First-principles data

rhombohedral NaSn<sub>2</sub>As<sub>2</sub> (No. 166) by r2SCAN (remark: doubtful: it includes the strain energy of another functional's geometry) => ΔE<sub>f</sub> -0.32 eV per atom
monoclinic Sn<sub>2</sub>Sb<sub>2</sub>Se<sub>5</sub> (No. 8) by PBE => unit cell dimension a 13.29 Å, b lattice parameter 5.900 Å, unit cell dimension c 9.426 Å, mass density 5.519 g/cm³, mean distance to the closest neighbouring atom 2.760 Å, β (conventional cell) 134.5 °
monoclinic Co<sub>2</sub>GaAs (No. 4) by SevenNet-l3i5 (machine-learned potential) => ΔE<sub>f</sub> -0.26 eV per atom
trigonal Cd<sub>4</sub>GeSiO<sub>8</sub> (No. 156), F<sub>O</sub> (site 3 of 4), x_F = 12.5% by PBEsol => unit cell dimension a 6.417 Å, unit cell dimension c 5.526 Å, mean shortest interatomic distance from the doping site 1.663 Å, relative change in mean atomic volume 4.556 %